Calculated properties

| compound | symmetry | case | method | ionization potential [eV] |
|---|---|---|---|---|
| AsSe2 | C2 | sheet, 1 layer thick | LDA | 5.47 |